First-principles data

According to AM05, Sb substituting for Cr in CrMnPd6 [P4/mmm] (1 in 4) (remark: doubtful: it includes the strain energy of another functional's geometry) has a ΔE_sub of -1.77 eV. According to DFT-HSE06, Cu6As2PS7 [Pm] (far pair) has a density of states N(E) averaged over approximately EF ± 0.4 eV of 0.203 states/eV per atom.